Calculated properties

CoPd [P-6m2] by DFT (PBEsol) → formation energy from the elements 0.10 eV atom⁻¹
Nb3Mo3C4 [P4mm, No. 99] by r2SCAN meta-GGA → formation energy from the elements -0.35 eV atom⁻¹
Ta3MoS6 [R3, No. 146] by DFT (PBEsol) → formation energy from the elements -0.92 eV atom⁻¹
Hg4SeTe2S [Aem2, No. 39] by PBE+D3 → formation energy from the elements -0.13 eV atom⁻¹
CaF2-type PtGa2 by DFT (PBEsol) → formation energy from the elements -0.58 eV atom⁻¹
HfPtTe4 [P2/m] by rev-vdW-DF2 → formation energy from the elements -0.48 eV atom⁻¹
BaMg2V2O8 [R-3, No. 148] by PBE+U → formation energy from the elements -2.88 eV atom⁻¹
SnBi [Pm-3m, No. 221] by DFT (PBE) → formation energy from the elements 0.10 eV atom⁻¹
BaPb3Al2Nb2O12 [I4mm, No. 107] by PW91 (remark: doubtful: it includes the strain energy of another functional's geometry) → formation energy from the elements -2.39 eV atom⁻¹
La2ScVO6 [P4/mmm] by DFT (PBE) (remark: doubtful: it includes the strain energy of another functional's geometry) → formation energy from the elements -3.06 eV atom⁻¹
VAl2Ge [P4/mmm, No. 123] by DFT (PBEsol) → formation energy from the elements -0.03 eV atom⁻¹
Pb2HfTiO6 [Pmm2, No. 25] by r2SCAN meta-GGA (remark: doubtful: it includes the strain energy of another functional's geometry) → formation energy from the elements -2.71 eV atom⁻¹
TmEuPd2Ge4 [Immm] by PBE+U → formation energy from the elements -0.71 eV atom⁻¹
Sc4InN5 [C2/m] by WC (remark: doubtful: it includes the strain energy of another functional's geometry) → formation energy from the elements -1.84 eV atom⁻¹
AuInS3 [C2/c, No. 15] by PBE+D3(BJ) (remark: doubtful: it includes the strain energy of another functional's geometry) → formation energy from the elements -0.28 eV atom⁻¹
Eu2SnO4 [P4_2/ncm, No. 138] by PBE+U → formation energy from the elements -2.75 eV atom⁻¹
ordered Sc0.25Al0.75N [P3m1, No. 156] by WC (remark: doubtful: it includes the strain energy of another functional's geometry) → formation energy from the elements -1.53 eV atom⁻¹
MnFe3Pt2Pd2 [Pmmm, No. 47] by MACE-MPA-0 (machine-learned potential) → formation energy from the elements -0.14 eV atom⁻¹
double perovskite Gd2ZnIrO6 by PBE+U → formation energy from the elements -2.61 eV atom⁻¹
MgCdZn2O4 [P3m1, No. 156] by DFT (PBEsol) → formation energy from the elements -1.77 eV atom⁻¹
Sc2AsPO8 [I-4m2] by r2SCAN meta-GGA (remark: doubtful: it includes the strain energy of another functional's geometry) → formation energy from the elements -2.84 eV atom⁻¹
TaTi3 [Fm-3m] by MACE-MPA-0 (machine-learned potential) → formation energy from the elements 0.08 eV atom⁻¹
ordered Sn0.5Ge0.5O [Cm, No. 8] by DFT-LDA (remark: doubtful: it includes the strain energy of another functional's geometry) → formation energy from the elements -1.29 eV atom⁻¹
ordered SnSe0.5S1.5 [R-3m, No. 166] by WC → formation energy from the elements -0.49 eV atom⁻¹
Ca2ZrSnO6 [P4/mmm, No. 123] by WC (remark: doubtful: it includes the strain energy of another functional's geometry) → formation energy from the elements -2.65 eV atom⁻¹
Ru3Co [Immm, No. 71] by DFT (PBEsol) → formation energy from the elements 0.38 eV atom⁻¹
NbAg [Pm-3m, No. 221] by DFT (PBEsol) → formation energy from the elements 0.52 eV atom⁻¹
B3N2Sb [P-6m2] by DFT-LDA → formation energy from the elements 1.33 eV atom⁻¹
CdZnS2 [R3m] by DFT (PBEsol) → formation energy from the elements -0.69 eV atom⁻¹
ordered Ga0.75In0.25Sb [P-43m, No. 215] by revPBE → formation energy from the elements -0.17 eV atom⁻¹
Mo2SSe3 [P-3m1], P-3m1 order with 5% unlike pairs by PET-OMAD-S (machine-learned potential) (remark: doubtful: it includes the strain energy of another functional's geometry) → formation energy from the elements -0.77 eV atom⁻¹
NbReS4 [P-6m2] by PBE+D3(BJ) → formation energy from the elements -0.80 eV atom⁻¹